First-principles data

Ba3TiTa2O9 [P-1] by r2SCAN+U → electron occupation of the 2p subshell per oxygen atom 5.0, centroid of the occupied O 2p PDOS (E$_{F}$ = 0) -5.44 eV
C$_{11}$H$_{12}$N$_{4}$ [C2/c] by r2SCAN+rVV10 → electron occupation of the 2p subshell per carbon atom 2.7, occupied C 2p band centre relative to the VBM -5.43 eV, electron occupation of the 1s subshell per hydrogen atom 0.7, occupied H 1s band centre relative to the VBM -5.80 eV, electron occupation of the 2p subshell per nitrogen atom 3.4, occupied N 2p band centre relative to the VBM -3.84 eV
LaPd$_{8}$In$_{2}$ [C2/m] by r²SCAN → electron occupation of the 5s subshell per indium atom 1.1, centroid of the occupied In 5s PDOS (E$_{F}$ = 0) -6.38 eV, electron occupation of the 5p subshell per indium atom 2.0, centroid of the occupied In 5p PDOS (E$_{F}$ = 0) -3.61 eV
Bi$_{6}$TiV$_{2}$O$_{16}$ [C2] by r²SCAN → electron occupation of the 3d subshell per vanadium atom 3.0, occupied V 3d band centre relative to the VBM -3.46 eV, electron occupation of the 2p subshell per oxygen atom 4.9, occupied O 2p band centre relative to the VBM -2.44 eV
Ba$_{5}$Mg$_{4}$Ga$_{4}$ [I4/m] by r²SCAN → electron occupation of the 5p subshell per barium atom 6.0, centroid of the occupied Ba 5p PDOS (E$_{F}$ = 0) -14.05 eV, electron occupation of the 4s subshell per gallium atom 1.7, centroid of the occupied Ga 4s PDOS (E$_{F}$ = 0) -5.69 eV, electron occupation of the 4p subshell per gallium atom 3.5, centroid of the occupied Ga 4p PDOS (E$_{F}$ = 0) -1.15 eV
LaZnSn [P63/mmc] by r²SCAN → electron occupation of the 5d subshell per lanthanum atom 2.3, centroid of the occupied La 5d PDOS (E$_{F}$ = 0) -1.73 eV, electron occupation of the 4f subshell per lanthanum atom 0.1, centroid of the occupied La 4f PDOS (E$_{F}$ = 0) -1.56 eV, electron occupation of the 3d subshell per zinc atom 9.9, centroid of the occupied Zn 3d PDOS (E$_{F}$ = 0) -7.53 eV
Ni$_{2}$Cu [I4/mmm] by r²SCAN → electron occupation of the 3d subshell per nickel atom 8.8, centroid of the occupied Ni 3d PDOS (E$_{F}$ = 0) -2.15 eV, electron occupation of the 3d subshell per copper atom 9.8, centroid of the occupied Cu 3d PDOS (E$_{F}$ = 0) -2.97 eV
CaAgSn$_{2}$ [I4/mmm] by r²SCAN → electron occupation of the 4d subshell per silver atom 9.8, centroid of the occupied Ag 4d PDOS (E$_{F}$ = 0) -5.18 eV, electron occupation of the 5s subshell per tin atom 1.7, centroid of the occupied Sn 5s PDOS (E$_{F}$ = 0) -7.03 eV, electron occupation of the 5p subshell per tin atom 3.0, centroid of the occupied Sn 5p PDOS (E$_{F}$ = 0) -2.60 eV
NiRu$_{2}$Ga$_{3}$ [P4/mmm] by r²SCAN → electron occupation of the 4p subshell per gallium atom 2.1, centroid of the occupied Ga 4p PDOS (E$_{F}$ = 0) -4.25 eV
Rb4PbO3 [Pbca] by r²SCAN → electron occupation of the 4p subshell per rubidium atom 5.9, occupied Rb 4p band centre relative to the VBM -10.98 eV, electron occupation of the 6s subshell per lead atom 1.5, occupied Pb 6s band centre relative to the VBM -6.53 eV, electron occupation of the 6p subshell per lead atom 1.5, occupied Pb 6p band centre relative to the VBM -1.86 eV
Pt5GeSi [P4/mmm] by r²SCAN → electron occupation of the 5d subshell per platinum atom 9.0, centroid of the occupied Pt 5d PDOS (E$_{F}$ = 0) -3.69 eV, electron occupation of the 4s subshell per germanium atom 1.6, centroid of the occupied Ge 4s PDOS (E$_{F}$ = 0) -9.01 eV, electron occupation of the 4p subshell per germanium atom 2.6, centroid of the occupied Ge 4p PDOS (E$_{F}$ = 0) -5.31 eV
GaNbO$_{4}$ [Pnc2] by r²SCAN → electron occupation of the 2p subshell per oxygen atom 4.9, occupied O 2p band centre relative to the VBM -2.52 eV
Ta$_{2}$C [Pnnm] by r²SCAN → electron occupation of the 5d subshell per tantalum atom 3.9, centroid of the occupied Ta 5d PDOS (E$_{F}$ = 0) -2.91 eV, electron occupation of the 2p subshell per carbon atom 3.3, centroid of the occupied C 2p PDOS (E$_{F}$ = 0) -4.60 eV
GdAlCO [R$\bar{3}$m] by r²SCAN → electron occupation of the 2p subshell per carbon atom 3.6, occupied C 2p band centre relative to the VBM -2.16 eV, electron occupation of the 2p subshell per oxygen atom 4.9, occupied O 2p band centre relative to the VBM -5.48 eV
ScPd$_{8}$Sb$_{2}$ [C2/m] by r²SCAN → electron occupation of the 3d subshell per scandium atom 1.6, centroid of the occupied Sc 3d PDOS (E$_{F}$ = 0) -2.53 eV, electron occupation of the 4d subshell per palladium atom 9.4, centroid of the occupied Pd 4d PDOS (E$_{F}$ = 0) -2.84 eV, electron occupation of the 5s subshell per antimony atom 1.6, centroid of the occupied Sb 5s PDOS (E$_{F}$ = 0) -9.95 eV
Ta$_{4}$Ni$_{5}$Sn$_{5}$ [I$\bar{4}$] by r²SCAN → electron occupation of the 5p subshell per tin atom 3.0, occupied Sn 5p band centre relative to the VBM -2.73 eV
Cs$_{4}$AgBr$_{3}$ [Cmmm] by r2SCAN+rVV10 → electron occupation of the 5p subshell per cesium atom 6.0, occupied Cs 5p band centre relative to the VBM -8.65 eV, electron occupation of the 4d subshell per silver atom 10, occupied Ag 4d band centre relative to the VBM -2.87 eV, electron occupation of the 4p subshell per bromine atom 5.8, occupied Br 4p band centre relative to the VBM -2.64 eV
Mn$_{4}$CrF$_{10}$ [R$\bar{3}$m] by r2SCAN+U → electron occupation of the 3d subshell per manganese atom 5.1, occupied Mn 3d band centre relative to the VBM -4.18 eV, electron occupation of the 3d subshell per chromium atom 4.3, occupied Cr 3d band centre relative to the VBM -1.58 eV, electron occupation of the 2p subshell per fluorine atom 5.7, occupied F 2p band centre relative to the VBM -6.59 eV
Mn2Rh4GaGe [R-3m] by r²SCAN → electron occupation of the 4p subshell per gallium atom 2.3, centroid of the occupied Ga 4p PDOS (E$_{F}$ = 0) -4.04 eV, electron occupation of the 4s subshell per germanium atom 1.4, centroid of the occupied Ge 4s PDOS (E$_{F}$ = 0) -9.96 eV, electron occupation of the 4p subshell per germanium atom 2.8, centroid of the occupied Ge 4p PDOS (E$_{F}$ = 0) -4.70 eV
RaSrBiAt [R3m] by r2SCAN+rVV10 → electron occupation of the 6s subshell per bismuth atom 1.8, occupied Bi 6s band centre relative to the VBM -9.07 eV, electron occupation of the 6p subshell per bismuth atom 5.0, occupied Bi 6p band centre relative to the VBM -0.56 eV, electron occupation of the 6p subshell per astatine atom 5.7, occupied At 6p band centre relative to the VBM -3.54 eV
Ti$_{2}$VPd [P4/mmm] by r²SCAN → electron occupation of the 3d subshell per titanium atom 2.9, centroid of the occupied Ti 3d PDOS (E$_{F}$ = 0) -1.68 eV, electron occupation of the 3d subshell per vanadium atom 4.0, centroid of the occupied V 3d PDOS (E$_{F}$ = 0) -1.36 eV, electron occupation of the 4d subshell per palladium atom 9.2, centroid of the occupied Pd 4d PDOS (E$_{F}$ = 0) -4.08 eV
Nb$_{8}$Ge [Fmmm] by r²SCAN → electron occupation of the 4d subshell per niobium atom 4.2, centroid of the occupied Nb 4d PDOS (E$_{F}$ = 0) -1.80 eV, electron occupation of the 4s subshell per germanium atom 1.3, centroid of the occupied Ge 4s PDOS (E$_{F}$ = 0) -9.34 eV, electron occupation of the 4p subshell per germanium atom 2.9, centroid of the occupied Ge 4p PDOS (E$_{F}$ = 0) -3.50 eV
ordered Mg$_{2}$Sn$_{0.5}$Ge$_{0.5}$ [R$\bar{3}$m] by r²SCAN → electron occupation of the 4p subshell per germanium atom 4.6, occupied Ge 4p band centre relative to the VBM -2.63 eV
Pd$_{15}$Sn$_{4}$Bi [P4/mmm] by r²SCAN → electron occupation of the 4d subshell per palladium atom 9.4, centroid of the occupied Pd 4d PDOS (E$_{F}$ = 0) -3.00 eV, electron occupation of the 5s subshell per tin atom 1.4, centroid of the occupied Sn 5s PDOS (E$_{F}$ = 0) -7.82 eV, electron occupation of the 5p subshell per tin atom 2.4, centroid of the occupied Sn 5p PDOS (E$_{F}$ = 0) -4.50 eV
HgC$_{2}$NH$_{8}$Br$_{3}$ [P2$_{1}$/m] by r2SCAN+rVV10 → electron occupation of the 2p subshell per carbon atom 3.1, occupied C 2p band centre relative to the VBM -4.18 eV, electron occupation of the 4p subshell per bromine atom 5.6, occupied Br 4p band centre relative to the VBM -1.02 eV
KMnCmWO$_{6}$ [P2$_{1}$] by r2SCAN+U → electron occupation of the 3p subshell per potassium atom 5.9, occupied K 3p band centre relative to the VBM -12.62 eV, electron occupation of the 3d subshell per manganese atom 5.1, occupied Mn 3d band centre relative to the VBM -2.34 eV, Cm 6d orbital occupancy per atom 1.1, centre of the filled Cm 6d band with respect to the valence band maximum -3.89 eV
CsNO$_{3}$ [Pmmn] by r²SCAN → electron occupation of the 5p subshell per cesium atom 6.0, occupied Cs 5p band centre relative to the VBM -6.14 eV, electron occupation of the 2p subshell per nitrogen atom 1.8, occupied N 2p band centre relative to the VBM -7.79 eV, electron occupation of the 2p subshell per oxygen atom 4.5, occupied O 2p band centre relative to the VBM -3.01 eV
Ni2CoSbO6 [P1] by r2SCAN+U → electron occupation of the 5p subshell per antimony atom 1.0, occupied Sb 5p band centre relative to the VBM -5.32 eV, electron occupation of the 2p subshell per oxygen atom 5.1, occupied O 2p band centre relative to the VBM -3.22 eV
C$_{8}$H$_{12}$N$_{2}$S$_{2}$Zn$_{2}$ [Cmc2$_{1}$] by r2SCAN+rVV10 → electron occupation of the 2p subshell per carbon atom 2.8, occupied C 2p band centre relative to the VBM -5.32 eV, electron occupation of the 3p subshell per sulfur atom 5.2, occupied S 3p band centre relative to the VBM -1.58 eV
MnSn2SbO8 [Cmmm] by r2SCAN+U → electron occupation of the 3d subshell per manganese atom 4.8, occupied Mn 3d band centre relative to the VBM -3.87 eV, electron occupation of the 5s subshell per tin atom 0.6, occupied Sn 5s band centre relative to the VBM -7.66 eV, electron occupation of the 5p subshell per tin atom 0.9, occupied Sn 5p band centre relative to the VBM -5.07 eV
Ti2Fe2RhIrAl2 [P-4m2] by r²SCAN → electron occupation of the 3d subshell per titanium atom 2.8, occupied Ti 3d band centre relative to the VBM -2.68 eV, electron occupation of the 3d subshell per iron atom 7.0, occupied Fe 3d band centre relative to the VBM -1.52 eV, electron occupation of the 4d subshell per rhodium atom 8.3, occupied Rh 4d band centre relative to the VBM -3.62 eV
C$_{14}$H$_{8}$Cd$_{3}$N$_{10}$S$_{6}$ [P$\bar{1}$] by r2SCAN+rVV10 → electron occupation of the 4d subshell per cadmium atom 10, occupied Cd 4d band centre relative to the VBM -7.09 eV, electron occupation of the 2p subshell per carbon atom 2.3, occupied C 2p band centre relative to the VBM -4.76 eV, electron occupation of the 2p subshell per nitrogen atom 3.6, occupied N 2p band centre relative to the VBM -3.69 eV